First-principles data

[r²SCAN] Co5Cu2 [P3m1, #156], Pt_Co defect (site 10 of 10), 3.33% Pt substitution: density of electronic states g(E) within roughly 0.4 eV on either side of the Fermi level = 0.671 states/eV per atom, spin polarization near EF = -59.68 %, net magnetic moment of the simulation cell (spin only) = 50.27 μB, largest local magnetic moment (spin contribution) = 1.868 μB
[r²SCAN] GdNi2 [Fd-3m, #227]: density of electronic states g(E) within roughly 0.4 eV on either side of the Fermi level = 0.615 states/eV per atom, spin polarization near EF = 23.35 %, largest local magnetic moment (spin contribution) = 7.204 μB
[PBEsol] MnIrPtGa [I-4m2], Cd substituting for Ga, 1 in 8: density of electronic states g(E) within roughly 0.4 eV on either side of the Fermi level = 0.336 states/eV per atom, spin polarization near EF = -6.26 %, net magnetic moment of the simulation cell (spin only) = 0.320 μB, largest local magnetic moment (spin contribution) = 3.530 μB
[BEEF-vdW] YAuSi [Pnma, #62], neutral O_i defect, 24-site supercell: density of electronic states g(E) within roughly 0.4 eV on either side of the Fermi level = 0.363 states/eV per atom
[HSE06] Au3In4 [I-43d, #220], Cu_Au defect, on 1 of 12 sublattice sites (remark: doubtful): density of electronic states g(E) within roughly 0.4 eV on either side of the Fermi level = 0.246 states/eV per atom
[rVV10] PtNb2Te6 [C2/m]: density of electronic states g(E) within roughly 0.4 eV on either side of the Fermi level = 0.326 states/eV per atom
[PBEsol+U] TiTaO4 [P2/c, #13]: density of electronic states g(E) within roughly 0.4 eV on either side of the Fermi level = 0.226 states/eV per atom, spin polarization near EF = 99.43 %, largest local magnetic moment (spin contribution) = 0.835 μB
[r2SCAN+D3(BJ)-ATM+SOC] MoAl4 [Cm, #8]: density of electronic states g(E) within roughly 0.4 eV on either side of the Fermi level = 0.334 states/eV per atom
[PBEsol] Ta4CuTe4Se4 [I-4m2, #119], neutral B_i defect, 26-site supercell: density of electronic states g(E) within roughly 0.4 eV on either side of the Fermi level = 0.411 states/eV per atom
[r²SCAN] Ta [Im-3m, #229]: density of electronic states g(E) within roughly 0.4 eV on either side of the Fermi level = 1.295 states/eV per atom
[PBEsol] La6BiAs3Te2 [P-1, #2], Lu_La defect (next to 3 As, 2 Bi and 1 Te), on 1 of 18 sublattice sites: density of electronic states g(E) within roughly 0.4 eV on either side of the Fermi level = 0.385 states/eV per atom
[PBEsol] Zr5Sn3C [P63/mcm, #193], neutral Sn_Zr defect (8-fold site), 36-site supercell (remark: doubtful: the average over energy may be far from the value at the Fermi level itself, and can even change the other way): density of electronic states g(E) within roughly 0.4 eV on either side of the Fermi level = 0.499 states/eV per atom
[r²SCAN] La2PdCu3Ge4 [P-4m2], neutral Ge-on-Cu antisite (5-fold site), 30-atom cell: density of electronic states g(E) within roughly 0.4 eV on either side of the Fermi level = 0.368 states/eV per atom
[PBEsol] Hf4NiSi [P4/mcc], neutral Hf vacancy, 24-atom cell: density of electronic states g(E) within roughly 0.4 eV on either side of the Fermi level = 0.940 states/eV per atom
[HSE06] PdTe5 [P2/m, #10], In_Pd defect, on 1 of 4 sublattice sites: density of electronic states g(E) within roughly 0.4 eV on either side of the Fermi level = 0.332 states/eV per atom
[LDA] Ti2Pt2Se5Te3 [P3m1, #156]: density of electronic states g(E) within roughly 0.4 eV on either side of the Fermi level = 0.574 states/eV per atom, largest local magnetic moment (spin contribution) = 0.000 μB
[PBEsol] Nb10Si6C [P-31m, #162], neutral v_Si defect, 34-site supercell: density of electronic states g(E) within roughly 0.4 eV on either side of the Fermi level = 0.500 states/eV per atom
[AM05] RhAu2Zn3 [P4/mmm, #123]: density of electronic states g(E) within roughly 0.4 eV on either side of the Fermi level = 0.271 states/eV per atom
[r²SCAN] Zr3TaSe8, P_Se defect (site 4 of 4) in a sheet, 6.25% P substitution: density of electronic states g(E) within roughly 0.4 eV on either side of the Fermi level = 0.263 states/eV per atom
[r2SCAN+rVV10] Hf4AuS8 [I-4m2]: density of electronic states g(E) within roughly 0.4 eV on either side of the Fermi level = 0.302 states/eV per atom
[r²SCAN] Pd3In [Pm-3m], As substituting for In, 1 in 8: density of electronic states g(E) within roughly 0.4 eV on either side of the Fermi level = 0.699 states/eV per atom
[PBEsol] Mg3HfZr12 [P4/mmm, #123], neutral Hf_i defect, 32-site supercell: density of electronic states g(E) within roughly 0.4 eV on either side of the Fermi level = 1.126 states/eV per atom
[HSE06] Ti5Ge2Si [Fmmm], neutral Ti vacancy (14-fold site), 32-atom cell: density of electronic states g(E) within roughly 0.4 eV on either side of the Fermi level = 0.710 states/eV per atom
[r²SCAN] BaZnBiSb [C2/m, #12], neutral v_Sb defect, 32-site supercell: density of electronic states g(E) within roughly 0.4 eV on either side of the Fermi level = 0.230 states/eV per atom